DFT results

PBEsol+U predicts that a vanadium dopant on a sulfur site in RbCrS2O8 (P-3) (sublattice concentration 1/6) has a M_tot per cell of 8 μ_B and a largest local spin magnetic moment μ_spin of 2.739 μ_B.

r²SCAN gives a rubidium dopant on a strontium site (Rb_Sr) (6-fold site) in palmierite-type Sr3V2O8 (sublattice concentration 1/12) a M_tot per cell of 1 μ_B and a largest local spin magnetic moment μ_spin of 0.070 μ_B.

r²SCAN+rVV10 predicts that a phosphorus dopant on a selenium site (P_Se) in In2SeS (P-6m2) (with 12.5% phosphorus) (remark: doubtful: the moment doesn't fit the electron count, so bands are partly filled on this k-mesh) has a M_tot per cell of 0.781 μ_B and a largest local spin magnetic moment μ_spin of 0.134 μ_B.

PBEsol+D3(BJ) gives N substituting for O (site 4 of 6) in MgO (P3m1) (1 in 24) a M_tot per cell of 1 μ_B and a largest local spin magnetic moment μ_spin of 0.511 μ_B.

DD-RSH-CAM predicts that a phosphorus dopant on an oxygen site (P_O) (site 2 of 3) in lanthanum bismuth aluminum oxide (LaBiAl2O6) (Imm2) (with 2.78% phosphorus) has a M_tot per cell of 1 μ_B and a largest local spin magnetic moment μ_spin of 0.231 μ_B.

PBEsol gives Au substituting for Zn in Cd3ZnO4 (Pmn21) (1 in 4) a M_tot per cell of 0.926 μ_B and a largest local spin magnetic moment μ_spin of 0.225 μ_B.

HSE06 gives a phosphorus dopant on a tin site (P_Sn) in cubic BaSnO3 (sublattice concentration 1/8) (remark: doubtful) a M_tot per cell of 0.000 μ_B and a largest local spin magnetic moment μ_spin of 0.000 μ_B.

r²SCAN gives a tin dopant on a phosphorus site (Sn_P) in Na3InP2O8 (C2/m) (sublattice concentration 1/8) a M_tot per cell of 1 μ_B and a largest local spin magnetic moment μ_spin of 0.701 μ_B.

AM05 predicts that a rhodium dopant on a calcium site (Rh_Ca) in calcium aluminum oxide (CaAl2O4) (P21/m) (sublattice concentration 1/4) has a M_tot per cell of 3 μ_B and a largest local spin magnetic moment μ_spin of 2.237 μ_B.

HSE06 predicts that a bismuth dopant on a selenium site (Bi_Se) (site 1 of 6) in TaMo3Se6Te2 (P3m1) (sublattice concentration 1/18) (remark: doubtful: the run may have ended in a false, metastable or unconverged electronic or spin state) has a M_tot per cell of 1.075 μ_B and a largest local spin magnetic moment μ_spin of 0.141 μ_B.

PBEsol+SOC gives a niobium dopant on a molybdenum site (Nb_Mo) in titanium vanadium molybdenum oxide (TiVMo2O10) (P4) (sublattice concentration 1/4) a M_tot per cell of 0.998 μ_B, a largest local spin magnetic moment μ_spin of 0.395 μ_B and a maximum absolute site-resolved orbital moment m_orb of 0.016 μ_B.

LDA predicts that a zinc dopant on a silver site (Zn_Ag) in gold silver fluoride (AuAgF5) (C2/c) (sublattice concentration 1/4) has a M_tot per cell of 0.999 μ_B and a largest local spin magnetic moment μ_spin of 0.328 μ_B.

rMS-RPBEl gives Si substituting for P (site 2 of 3) in Ga4NP3 (R3m) (1 in 12) (remark: doubtful: the moment doesn't fit the electron count, so bands are partly filled on this k-mesh) a M_tot per cell of 0.646 μ_B and a largest local spin magnetic moment μ_spin of 0.103 μ_B.

r²SCAN+D3(BJ)-ATM gives a hydrogen dopant on an oxygen site (H_O) in scheelite-type SrMoO4 (with 12.5% hydrogen) a M_tot per cell of 1 μ_B.

r²SCAN gives P substituting for O (5-fold site) in LaO2 (C2/m) (1 in 36) a M_tot per cell of 1 μ_B and a largest local spin magnetic moment μ_spin of 0.144 μ_B.

PBEsol gives a neutral manganese-on-aluminum antisite defect (Mn_Al) in aluminum manganese tungsten oxide (Al2MnWO8) (Cmmm) (48-site supercell) a M_tot per cell of 14.09 μ_B and a largest local spin magnetic moment μ_spin of 2.412 μ_B.

HSEsol gives Fe substituting for Sb in tetradymite-type Sb2SeTe2 (R-3m) (1 in 14) a M_tot per cell of 5 μ_B and a largest local spin magnetic moment μ_spin of 3.566 μ_B.

TASK predicts that a neutral F vacancy (site 2 of 2) in InRhF6 (C2/m) (32-atom cell) has a M_tot per cell of 1 μ_B and a largest local spin magnetic moment μ_spin of 0.832 μ_B.

HLE16 predicts that a neutral missing cesium atom (v_Cs) in cesium rubidium lanthanum oxide (CsRbLa2O4) (P-6m2) (32-site supercell) has a M_tot per cell of 1.004 μ_B and a largest local spin magnetic moment μ_spin of 0.095 μ_B.

r²SCAN+rVV10 predicts that a neutral missing indium atom (Va_In) (site 2 of 2) in vanadium indium aluminum oxide (VIn2AlO6) (R3) (40-site supercell) has a M_tot per cell of 5 μ_B and a largest local spin magnetic moment μ_spin of 1.627 μ_B.

r²SCAN gives S substituting for Cl (site 2 of 2) in Fr2AsCl5 (I4mm) (1 in 20) a M_tot per cell of 1 μ_B and a largest local spin magnetic moment μ_spin of 0.222 μ_B.

vdW-DF-cx gives Sn substituting for Ta in double perovskite Sr2AlTaO6 (Fm-3m) (1 in 4) (remark: doubtful) a M_tot per cell of 0.001 μ_B and a largest local spin magnetic moment μ_spin of 0.000 μ_B.

r²SCAN gives N substituting for O (site 2 of 2) in Ba3Fe2O5Te (P4/mmm) (1 in 15) (remark: not the ground state) a M_tot per cell of 28.83 μ_B and a largest local spin magnetic moment μ_spin of 3.851 μ_B.

r²SCAN predicts that Sb substituting for Al in Mn2CoAl (F-43m) (12.5% Sb) has a M_tot per cell of 66 μ_B and a largest local spin magnetic moment μ_spin of 3.725 μ_B.

PBEsol+D3(BJ) predicts that a sulfur dopant on a carbon site (S_C) (site 6 of 7) in 21R-SiC (with 4.76% sulfur) (remark: doubtful: the cell isn't fully relaxed) has a M_tot per cell of 0.250 μ_B and a largest local spin magnetic moment μ_spin of 0.016 μ_B.

PBEsol predicts that a neutral missing bismuth atom (v_Bi) in a sheet of nickel bismuth fluoride (NiBi2F8) (33-site supercell) has a M_tot per cell of 7 μ_B and a largest local spin magnetic moment μ_spin of 1.832 μ_B.

PBEsol predicts that a neutral missing palladium atom (v_Pd) (next to 2 Ni and 10 Pd) in Pd7Ni intermetallic (Fm-3m) (32-site supercell) (remark: doubtful) has a M_tot per cell of 10.77 μ_B.

optPBE-vdW gives Nb substituting for W in a sheet of WO2F2 (25% Nb) (remark: doubtful: the moment doesn't fit the electron count, so bands are partly filled on this k-mesh) a M_tot per cell of 1.125 μ_B and a largest local spin magnetic moment μ_spin of 0.378 μ_B.

WC predicts that a bromine dopant on a fluorine site (Br_F) in lithium strontium copper fluoride (LiSrCuF6) (P312) (sublattice concentration 1/18) has a M_tot per cell of 6 μ_B and a largest local spin magnetic moment μ_spin of 1.109 μ_B.

MS1 gives a chromium dopant on a palladium site (Cr_Pd) (site 2 of 3) in vysotskite (PdS) (P42/m) (sublattice concentration 1/16) a M_tot per cell of 4.001 μ_B and a largest local spin magnetic moment μ_spin of 3.593 μ_B.

r²SCAN+D3(BJ)-ATM gives a neutral missing aluminum atom (v_Al) (site 5 of 8) in Al8PAs5Sb2 (Cm) (32-site supercell) (remark: doubtful) a M_tot per cell of 0.422 μ_B and a largest local spin magnetic moment μ_spin of 0.062 μ_B.

HLE17 predicts that Sb substituting for Te (6-fold site) in La2Te3MoO12 (Pnma) (1 in 12) has a M_tot per cell of 1 μ_B.